Computed values

compound & symmetry & system & theory & remark & result \\
\hline
InS₄Tl₅ & #12 & sheet, 1 layer & HSE06 & - & theoretical band gap 1.09 eV \\
AsNbP₂Ta₂ & #38 & (010) slab, 5.0 Å film & vdW-DF & - & density of states within about 0.2 eV of the Fermi level 0.558 states/eV per atom \\
trirutile MgO₆Ta₂ & - & substitutional Ag impurity at the Mg site (Ag_Mg), 1 in 4 & LDA & doubtful & net spin moment of the cell 0.333 μB; largest spin moment on one atom 0.146 μB \\
AgAl₃Cu & #107 & (110) slab, 11.9 Å film & r2SCAN & - & work function 4.35 eV \\